First-principles data

Task: estimate the LAK ΔSCF on r2SCAN geometries result for a Ga atom (neighbours O at 1.83, 1.88 and 1.93 Å; H at 1.53 Å; nearest metal In at 2.99 Å; 1.53 Å from the defect) at an O vacancy holding two H (charge 0; as two H on metals; the missing O was bonded to 1 In, 1 Ga and 1 Zn; nearest metals Ga at 2.0 Å, Zn at 2.2 Å, In at 2.2 Å, Ga at 3.0 Å and Zn at 3.7 Å) in InGaZnO4 (amorphous, low density, 4.75 g/cm³) (remark: not checked against measurements; a learned potential made the glass).
Answer: gallium 2p core-level binding energy minus its mean value in the film without defects -0.12 eV